DFT results

fluorinated α-Al$_{2}$O$_{3}$(0001) with 10.2 F/nm², reaction Al* + 3 F* + 3 Zn(C2H5)2(g) → Al vacancy + Al(C2H5)3(g) + 3 ZnF(C2H5)(g) at a top Al atom (originally bonded to 3 F and 3 O), in a rebuilt form of the surface, 1.37 nm² cell | rev-vdW-DF2//r²SCAN+rVV10 (remark: r2SCAN+rVV10 missed its lab check on which materials etch; the starting site has a lower form; the surface has many rebuilt forms, and lower ones may exist) | overall reaction energy per atom removed 6.22 eV
ZrF$_{4}$ (β polymorph), (100) surface, reaction Zr* + 4 F* + 3 C2H6(g) → Zr vacancy + ZrF(C2H5)3(g) + 3 HF(g) at a top Zr atom (originally bonded to 6 F), 1.54 nm² cell | r²SCAN+rVV10 (remark: this method missed its lab check on which materials etch) | overall reaction energy per atom removed 11.05 eV
ScF$_{3}$(100) at its fivefold site, reaction Sc* + 3 F* + TMEDA(g) → Sc vacancy + ScF3(TMEDA)(g) (TMEDA = tetramethylethylenediamine) at a top Sc atom (originally bonded to 5 F), 1.62 nm² cell | RPBE//r²SCAN+rVV10 (remark: not checked against measurements; the vacancy's form may be peculiar to r2SCAN+rVV10) | overall reaction energy per atom removed 3.14 eV
ZrF$_{4}$ in its bulk form (C2/c), etch reaction ZrF4(s) + Htfac(g) → ZrF3(tfac)(g) + HF(g) (tfac = trifluoroacetylacetonate) | HSE06-D3(BJ)//r²SCAN+rVV10 (remark: only r2SCAN+rVV10 has a lab check's verdict) | overall reaction energy per atom removed 2.16 eV
amorphous HfO2 with 6.7 F per nm², reaction Hf* + 4 F* + 3 Hhfac(g) → Hf vacancy + HfF(hfac)3(g) + 3 HF(g) at a top Hf atom (originally bonded to 5 F and 1 O), 1.19 nm² cell | HSE06-D3(BJ)//r²SCAN+rVV10 (remark: r2SCAN+rVV10 missed its lab check on which materials etch; one patch of a glass that a learned potential made; the surface is metastable, as it has a lower form) | overall reaction energy per atom removed 3.52 eV
α-AlF$_{3}$(01-12) (CN = 5 site), reaction Al* + 3 F* + 3 CH4(g) → Al vacancy + Al(CH3)3(g) + 3 HF(g) at a top Al atom (originally bonded to 5 F), 1.92 nm² cell | RPBE//r²SCAN+rVV10 (remark: r2SCAN+rVV10 missed its lab check on which materials etch) | overall reaction energy per atom removed 8.84 eV
(10-14) CoCl$_{2}$ surface, reaction Co* + 2 Cl* + THF(g) → Co vacancy + CoCl2(THF)(g) at a top Co atom (originally bonded to 5 Cl), 1.49 nm² cell | ωB97M-V//r²SCAN+rVV10 (remark: not checked against measurements) | overall reaction energy per atom removed 2.08 eV
NiCl$_{2}$(10-14) + 1 NiCl$_{2}$ unit, reaction Ni* + 2 Cl* + 2 CO(g) → NiCl2(CO)2(g) at the added Ni atom (originally bonded to 4 Cl), 1.44 nm² cell | ωB97M-V//r²SCAN+rVV10 (remark: not checked against measurements) | overall reaction energy per atom removed 0.37 eV
bare rutile SnO2(110), reaction Sn* + 4 Hacac(g) → Sn vacancy holding 4 H + Sn(acac)4(g) at a top Sn atom (originally bonded to 5 O), 1.29 nm² cell | r²SCAN+rVV10 (remark: this method missed its lab check on which materials etch; sensitive to the slab's thickness) | overall reaction energy per atom removed -1.40 eV
fluorinated hexagonal wurtzite (P6_3mc) ZnO(10-10) with 11.9 F/nm², reaction Zn* + 2 F* + 2 SiCl4(g) → Zn vacancy + ZnCl2(g) + 2 SiFCl3(g) at a top Zn atom (originally bonded to 4 F and 1 O), 1.34 nm² cell | rev-vdW-DF2//r²SCAN+rVV10 (remark: r2SCAN+rVV10 missed its lab check on which materials etch; the surface is metastable, as it has a lower form) | overall reaction energy per atom removed 0.04 eV
bixbyite-structure Y$_{2}$O$_{3}$(111) fluorinated to 3.1 F per nm², reaction Y* + 3 F* + Hhfac(g) → Y vacancy + YF2(hfac)(g) + HF(g) at a top Y atom (originally bonded to 3 O and 3 F), 1.94 nm² cell | RPBE//r²SCAN+rVV10 (remark: r2SCAN+rVV10 missed its lab check on which materials etch) | overall reaction energy per atom removed 5.50 eV
fluorinated monoclinic ZrO2(-111), with 18.0 F per nm², reaction Zr* + 4 F* + SiBr4(g) → Zr vacancy + ZrF3Br(g) + SiFBr3(g) at a top Zr atom (originally bonded to already come out onto the surface, 6.4 Å from its site, and has 6 F), in a rebuilt form of the surface, 1.33 nm² cell | rev-vdW-DF2//r²SCAN+rVV10 (remark: r2SCAN+rVV10 missed its lab check on which materials etch; the surface has many rebuilt forms, and lower ones may exist; the surface is metastable, as it has a lower form) | overall reaction energy per atom removed 1.76 eV